First-principles data

DFT (r2SCAN) gives ZrAgO3 in P-1, No. 2 a volume of 14.0 Å³ per atom.
r2SCAN+U gives NiGeWO6 in P4_2nm, No. 102 a net moment of 0.00 μB per atom.
DFT (r2SCAN) gives In2Hf2Se12P2 in P-1, No. 2 a volume of 27.2 Å³ per atom.
G0W0 with spin-orbit coupling predicts that Cd2TeSe in Pna21 has a calculated band gap of 1.58 eV.